First-principles data

| Compound | System | Functional | Remark | Result |
|---|---|---|---|---|
| yttrium aluminum garnet (YAG) | nitrogen-on-oxygen substitution (N_{O}) | r2SCAN | the spin is unsure | N local moment for q = +1 (PAW sphere) 1.08 Bohr magnetons; N local moment for q = 0 (PAW sphere) 0.54 Bohr magnetons |
| the reaction chain-C6* → CCCCC* + C* on Al/Ni-terminated NiAl(110) | chain-C6: a chain of bare carbon atoms | RPBE//rev-vdW-DF2 | - | ETS − EIS, with the adsorbed reactant as initial state 1.62 eV |